Calculated properties

formula, symmetry, system, theory, conduction band minimum below the vacuum level [eV], expt.
ordered GaP0.8As0.2(010), Cm, 7.9 Å film, DFT-PBE, 4.04, -
Ga2GeSiO7(010), Cm, 8.2 Å film, DFT-PBE, 4.74, -
LiNbO3-type LiTaO3(11-20), -, 10.4 Å film, vdW-DF, 3.31, -
pyrite-type CdSe2(001), -, 6.7 Å film, DFT-PBE, 4.26, -
TiO2-B(001), -, 12.5 Å film, DFT-PBEsol, 4.44, "TiO2 (rutile, P42/mnm): electron affinity = 3.9 eV (approximate)"
AlB2N2P(100), Imm2, 5.1 Å film, DFT-PBEsol, 4.59, -
CaC2(001), I4/mmm, 15.8 Å film, DFT-HSE06, 4.15, -
ordered PbSe0.5Te0.5(11-20), R-3m, 8.9 Å film, DFT-PBEsol, 3.88, -
CoCl2, P-3m1, "isolated sheet, 1 layer", HSEsol, 4.15, -
Sc2AlN3(100), Cmc21, 16.0 Å film, TPSS, 1.56, -
Cr2AsPS8, -, isolated sheet, DFT-HSE06, 4.96, -
ordered In0.8Ga0.2As(100), Imm2, 8.6 Å film, DFT-PBE, 4.07, -